hexagonal YbPtSn (P-62m, no. 189) by r2SCAN meta-GGA → electric field gradient (EFG) V<sub>zz</sub> at tin nuclei 6.17 ×10²¹ V/m², (V<sub>xx</sub> − V<sub>yy</sub>)/V<sub>zz</sub> at the Sn site 0.78
tetragonal Sn<sub>2</sub>MoO<sub>6</sub> (P4<sub>2</sub>/mnm, no. 136) by r2SCAN+U → electric field gradient (EFG) V<sub>zz</sub> at tin nuclei 6.58 ×10²¹ V/m², (V<sub>xx</sub> − V<sub>yy</sub>)/V<sub>zz</sub> at the Sn site 0.08, electric field gradient (EFG) V<sub>zz</sub> at molybdenum nuclei -18.4 ×10²¹ V/m², (V<sub>xx</sub> − V<sub>yy</sub>)/V<sub>zz</sub> at the Mo site 0.71, absolute value of eQV_zz/h at the molybdenum nucleus 9.77 MHz, highest pure quadrupole resonance frequency of molybdenum 2.71 MHz